Ge4Bi3InTe10 [Pm], neutral missing tellurium atom (site 5 of 10), supercell of 36 atoms by r2SCAN+rVV10 => average displacement of first-nearest-neighbor atoms away from the defect site -0.243 Å, greatest distance moved by any host atom 1.176 Å
Bi2InTe4 [R-3m], neutral tellurium-on-indium antisite defect, supercell of 28 atoms by r2SCAN+D3(BJ) => average displacement of first-nearest-neighbor atoms away from the defect site 0.059 Å, greatest distance moved by any host atom 0.316 Å
Hf2PbCaO6 [Imm2], neutral missing oxygen atom (site 1 of 3), supercell of 40 atoms by HSE06 => average displacement of first-nearest-neighbor atoms away from the defect site 0.121 Å, greatest distance moved by any host atom 0.363 Å
In4AuIrSr2 [Amm2], neutral missing gold atom, supercell of 32 atoms by r2SCAN => average displacement of first-nearest-neighbor atoms away from the defect site -0.057 Å, greatest distance moved by any host atom 0.176 Å
Y7Pt2Se2 [Imm2], neutral Y vacancy (next to 2 Pt and 2 Se), 33-atom cell by r2SCAN => average displacement of first-nearest-neighbor atoms away from the defect site 0.113 Å, greatest distance moved by any host atom 0.223 Å
Pt3Fe2 [Fdd2], neutral missing platinum atom (site 2 of 2), supercell of 30 atoms by r2SCAN => average displacement of first-nearest-neighbor atoms away from the defect site -0.069 Å, greatest distance moved by any host atom 0.259 Å
Ta2SnPtSe8 [P3m1], neutral missing selenium atom (site 7 of 8), supercell of 36 atoms by r2SCAN+D3(BJ) => average displacement of first-nearest-neighbor atoms away from the defect site 0.405 Å, greatest distance moved by any host atom 0.439 Å
ordered W0.5Mo0.5SSe [Pmm2], neutral molybdenum-on-selenium antisite defect (next to 2 Mo and 1 W), supercell of 24 atoms by r2SCAN+rVV10 => average displacement of first-nearest-neighbor atoms away from the defect site -0.060 Å, greatest distance moved by any host atom 0.066 Å
Pd12TaY3 [P4/mmm], neutral missing palladium atom (site 1 of 5), supercell of 32 atoms by r2SCAN => average displacement of first-nearest-neighbor atoms away from the defect site -0.010 Å, greatest distance moved by any host atom 0.027 Å
Cu2AuY3Mg3 [P31m], neutral gold-on-copper antisite defect, supercell of 27 atoms by r2SCAN => average displacement of first-nearest-neighbor atoms away from the defect site 0.021 Å, greatest distance moved by any host atom 0.027 Å
VCrMnGe [F-43m], neutral V-on-Ge antisite, 32-atom cell by r2SCAN (remark: doubtful) => average displacement of first-nearest-neighbor atoms away from the defect site -0.051 Å, greatest distance moved by any host atom 0.051 Å
Co3Fe [P4/nmm], neutral missing iron atom, supercell of 32 atoms by r2SCAN => average displacement of first-nearest-neighbor atoms away from the defect site -0.022 Å, greatest distance moved by any host atom 0.074 Å
YFeGe2 [R-3m], neutral Y vacancy, 32-atom cell by r2SCAN (remark: not the ground state) => average displacement of first-nearest-neighbor atoms away from the defect site -0.070 Å, greatest distance moved by any host atom 0.160 Å
Ga5Cu [I4/mcm], neutral missing gallium atom (10-fold site), supercell of 24 atoms by r2SCAN => average displacement of first-nearest-neighbor atoms away from the defect site -0.115 Å, greatest distance moved by any host atom 0.157 Å
Nb2GaC [R-3m], neutral Nb vacancy, 28-atom cell by r2SCAN => average displacement of first-nearest-neighbor atoms away from the defect site 0.029 Å, greatest distance moved by any host atom 0.121 Å
ScCu2Si2 [I4/mmm], neutral Cu vacancy, 25-atom cell by r2SCAN => average displacement of first-nearest-neighbor atoms away from the defect site -0.148 Å, greatest distance moved by any host atom 0.153 Å